Simulation summary

| Compound | System | Theory | Remark | Energy of the transition state less that on the clean surface, both relative to the gas [eV] |
|---|---|---|---|---|
| reaction Ru(dmpd)2* → Ru(dmpd)* + dmpd* on Ru(0001) precovered with 5.0 H per nm² | 1.59 nm² cell, dmpd: 2,4-dimethylpentadienyl | optB88-vdW//rev-vdW-DF2 | the same calculation in rev-vdW-DF2 missed its lab check on clean surfaces' barriers; the barrier may be far too high, as the path may not begin at the reactant's lowest pose; the search may have missed a lower arrangement of the layer; the clean surface's value is doubtful; the clean surface was searched harder than the layer; DFT didn't follow the whole path; the saddle is mainly another motion than the bond's breaking; it binds differently on the clean surface | 0.63 |